{"formula": "tetragonal Al₄NiRu₃", "sg": "I4/mmm", "case": "neutral antisite Ru on the Ni sublattice, 32-atom supercell", "xc": "r2SCAN", "density of states within about 0.4 eV of the Fermi level [states/eV per atom]": 0.511}
{"formula": "triclinic ordered Ta₀.₅Nb₀.₅As₀.₂₅P₁.₇₅", "sg": "P1", "xc": "LDA", "remark": "doubtful: it includes the strain energy of another functional's geometry", "energy of mixing from TaNbAs4 and TaNbP4 in the Cm structure [meV/atom]": 7.668}
{"formula": "YIrO4", "sg": "P21/c", "xc": "SevenNet-0 (machine-learned potential)", "lowest optical phonon at the zone centre (negative if imaginary) [cm⁻¹]": 55.15}
{"formula": "Zn4SSe3", "sg": "Cm", "xc": "HSE06", "lattice constant a [Å]": 13.21, "lattice constant b [Å]": 3.982, "lattice constant c [Å]": 6.897}
{"formula": "Rb2YScS4", "sg": "P-3m1", "xc": "HSE06", "calculated smallest direct gap [eV]": 3.718, "hole mass (harmonic mean over directions) [m_e]": 0.644}
{"formula": "tetragonal ordered Pd₅Zn₀.₅Cd₀.₅", "sg": "P4/mmm", "xc": "r2SCAN", "lattice constant a [Å]": 2.817, "lattice constant c [Å]": 11.47, "density [g/cm³]": 11.33, "mean distance to the nearest neighbour [Å]": 2.748, "mean distance from Zn to its 12 nearest neighbours [Å]": 2.762, "mean distance from Cd to its 12 nearest neighbours [Å]": 2.762}
{"formula": "rhombohedral TaTiC", "sg": "R3m", "case": "Ta-site Nb (site 1 of 2), 1 out of 8", "xc": "r2SCAN", "density of states within about 0.4 eV of the Fermi level [states/eV per atom]": 0.608}
{"formula": "monoclinic Pd₂Pt₃Fe₄(001) surface", "sg": "C2/m", "case": "15.3 Å thick film", "xc": "PBEsol", "surface energy [J/m²]": 2.45}
{"formula": "Cd3Tl2Sb3", "sg": "P-1", "case": "Se substituting for Sb (next to 3 Cd and 1 Sb), 1 in 12", "xc": "HSE06", "calculated widest gap near the Fermi level [eV]": 0.274, "calculated gap between filled and empty levels [eV]": 0.000}
{"formula": "Ti2MnFePt2Al2", "sg": "P-4m2", "case": "Ag substituting for Fe, 1 in 4", "xc": "r2SCAN", "remark": "doubtful: the run may have ended in a false, metastable or unconverged electronic or spin state", "substitution energy [eV]": 1.39}
{"formula": "orthorhombic TaCuRb₂S₄(100) surface", "sg": "Fddd", "case": "6.9 Å thick film", "xc": "r2SCAN", "surface energy [J/m²]": 1.06}
{"formula": "L12 Cu₃Ag", "xc": "r²SCAN+rVV10", "remark": "doubtful: it includes the strain energy of another functional's geometry", "formation energy [eV per atom]": 0.10}
{"formula": "HfTiIr4Zn2", "sg": "I-4m2", "xc": "PBEsol", "calculated band gap [eV]": 0.00}
{"formula": "orthorhombic barium zincate(110) surface", "sg": "Pna2₁", "case": "9.6 Å thick film", "xc": "LDA", "calculated smallest direct gap [eV]": 1.514}
{"formula": "orthorhombic CoIr₃Si₂(110) surface", "sg": "Pmc2₁", "case": "6.9 Å thick film", "xc": "HSE06", "density of states within about 0.2 eV of the Fermi level [states/eV per atom]": 0.333, "spin polarisation near the Fermi level [%]": 1.38, "largest spin moment on one atom [μB]": 2.131}
{"formula": "triclinic ordered Al₀.₆₂₅In₀.₁₂₅Ga₀.₂₅Sb₀.₅As₀.₅", "sg": "P1", "xc": "r2SCAN", "hole mass (harmonic mean over directions) [m_e]": 0.230, "energy of mixing from Al5Ga3Sb4As4 and Al5In3Sb4As4 in the Cm structure [meV/atom]": 5.662}
{"formula": "monoclinic Cd₂PbSe₃(010) surface", "sg": "C2/c", "case": "18.5 Å thick film", "xc": "LDA", "remark": "doubtful: it includes the strain energy of another functional's geometry", "surface energy [J/m²]": 0.56}
{"formula": "stannite-type CdCu₂SiTe₄", "case": "Cu-site Zn, 1 out of 8", "xc": "mBEEF", "calculated widest gap near the Fermi level [eV]": 0.654, "calculated gap between filled and empty levels [eV]": 0.000}
{"formula": "wolframite nickel tungstate(010) surface", "case": "16.9 Å thick film", "xc": "vdW-DF", "remark": "not the ground state; doubtful: it includes the strain energy of another functional's geometry", "surface energy [J/m²]": 0.92}
{"formula": "orthorhombic ordered GaP₀.₇₅As₀.₁₂₅Sb₀.₁₂₅", "sg": "Amm2", "case": "P-site N (site 3 of 3), N doping level: 5.56%", "xc": "r2SCAN", "calculated widest gap near the Fermi level [eV]": 0.509, "calculated gap between filled and empty levels [eV]": 0.509}
{"formula": "rhombohedral La₈P₃NS₃", "sg": "R3̄m", "case": "P-site Se, 1 out of 6", "xc": "HSE12", "density of states within about 0.4 eV of the Fermi level [states/eV per atom]": 0.495}
{"formula": "rhombohedral PbAt₂", "sg": "R3̄m", "case": "2D sheet, 3 monolayers", "xc": "r²SCAN+rVV10", "electron affinity [eV]": 3.86}
{"formula": "orthorhombic CoHfSi(001) surface", "sg": "Pnma", "case": "14.0 Å thick film", "xc": "r2SCAN", "mean distance to the nearest neighbour [Å]": 2.420, "distance between the film's outermost nuclei [Å]": 12.81, "shortest distance between two atoms [Å]": 2.246}
{"formula": "Ni2GeSi", "sg": "P21/m", "xc": "SevenNet-l3i5 (machine-learned potential)", "shear modulus (Hill average) [GPa]": 45.78, "Young's modulus (Hill average) [GPa]": 125.6, "Poisson's ratio (Hill average)": 0.371, "longitudinal speed of sound in a polycrystal [km/s]": 5.636, "transverse speed of sound in a polycrystal [km/s]": 2.550, "elastic Debye temperature [K]": 365.4}